DFT results

Carbon on the silicon site in α-quartz SiO2 in #154 (net spin 1 μB at charge -1 and 0 μB at charge -2) was studied in HISS (remark: it has rearranged away from the named sites; one charge is never the lowest (negative U); the same atoms are lower as another defect; such values missed their lab check), where its vertical photoionization energy for electron emission from charge state -2 equals 2.94 eV and its photon energy of vertical emission on hole capture at charge -2, if radiative equals 6.04 eV.
Arsenic on the silicon site complexed with a silicon vacancy defect in 4H-SiC in #186 (4H polytype, charge -1, spin 1, on the quasi-cubic site of Si and the quasi-cubic site of Si, about C1 symmetry, nucleus: Si with 4 C at 1.84 to 1.90 Å, 1.84 Å from the atom with the most spin) was studied in DD-PBE0 on HSE06 geometries, where its atomic spin population (Voronoi partitioning) equals 0.018 electrons.
The reaction O-H* + Hf(MeCp)2Me(OMe) → O-Hf(MeCp)2Me* + MeOH (Hf(MeCp)2Me(OMe) = methoxo(methyl)bis(methylcyclopentadienyl)hafnium) at a full inhibitor layer of bis(dimethylamino)dimethylsilane (bound by SiMe2(NMe2)2 + H* → SiC4H12N* + C2H7N; 1.7 per nm²) on amorphous HfO2 with 6.7 OH/nm² (1.19 nm² cell, gas at 10 Pa) was studied in transition-state theory on rev-vdW-DF2//r2SCAN+rVV10 (remark: not checked against measurements; a surface atom is drawn up, over an unknown barrier; from a constrained structure, not a true saddle; one patch of a glass that a learned potential made; with estimated vibrations), where its kB T² d ln k/dT for the reaction from the adsorbed state at 250 °C equals 1.95 eV, its log10 k_fwd (k_fwd in s⁻¹, adsorbed reactant) at 250 °C equals -7.9 and its log10 of the fraction of impinging molecules that react at 250 °C equals -22.2.
An O atom (bonded to 4 Ga; to 3 Ga without the defect; 2.60 Å from the defect) at interstitial H (charge -1; as H on metal; nearest metals Zn at 1.7 Å, Ga at 1.9 Å, Ga at 2.5 Å, Ga at 2.8 Å and Zn at 3.1 Å) in amorphous multicomponent oxide with In, Ga and Zn cations in a mole ratio of 1:2:1 was studied in HSE06 on r2SCAN geometries (remark: such values missed their lab check; a learned potential made the glass; usually not the lowest form at this charge; includes a lasting rearrangement of the glass), where its ¹⁷O C_Q equals 4.69 MHz.
Fluorine on the oxygen site complexed with an aluminum vacancy defect in α-Al2O3 (charge 0, spin 1, about C1 symmetry, nucleus: Al with 6 O at 1.82 to 1.98 Å, 1.93 Å from the atom with the most spin) was studied in HSE (remark: the isotropic part lacks core polarization), where its ²⁷Al isotropic hyperfine coupling constant equals -12.3 MHz and its ²⁷Al dipolar hyperfine coupling b (A∥ = a_iso + 2b) equals 0.65 MHz.
Within r²SCAN, a Zn atom (bonded to 4 O; 3.08 Å from the defect) at interstitial H (charge -1; as H on metal; nearest metals In at 1.8 Å, Zn at 2.3 Å, Zn at 2.7 Å, Zn at 2.9 Å and Zn at 3.0 Å) in amorphous In-Zn-O with In:Zn = 1:1 (remark: not checked against measurements; a learned potential made the glass; usually not the lowest form at this charge; includes a lasting rearrangement of the glass; without the cell's charged background, about 0.2 eV higher per unit of positive charge; with the core hole its sign may differ) is found to have an initial-state chemical shift of the Zn 1s binding energy from its mean in the defect-free film of 0.15 eV and a Zn 1s binding energy shift in the initial-state approximation, relative to the same atom without the defect of 0.13 eV.
A C atom (in C4H10AlO; bonded to H, O and 2 C) of reacted AlMe2(OiPr) (split into C4H10AlO (on Si) and CH3 (on Si)) on Si(100)-p(2×2) (clean, buckled dimers) (coverage 0.85 per nm²) was studied in r2SCAN ΔSCF on r2SCAN+rVV10 geometries (remark: not checked against measurements; other products may be lower), where its initial-state part of the C 1s shift (relative to C bonded to H, O and 2 C in gaseous AlMe2(OiPr)) equals 2.14 eV.
Within one-shot HSE06 on r2SCAN+rVV10 orbitals and geometries, a free-standing (100) film of 3 cation layers cut from body-centred tetragonal (P42/mnm) GaN (indexed on a 5.5 × 5.5 × 3.2 Å cell, bare) (remark: this method missed its lab check; the k-mesh can miss a band edge) is found to have a mean bulk-based ionization potential (IP) of the top and bottom surfaces of 6.43 eV.